Crystal & Space group & System & Method & Result \\
\hline
GdScO3 (gadolinium scandium oxide) & Pnma & - & r2SCAN & theoretical direct band gap 4.62 eV \\
ScAs3S6 & P21/m & (100) surface, ending in As over 2 S & r2SCAN+rVV10 & As surface-atom displacement along the outward normal, referenced to the slab center -0.04 Å \\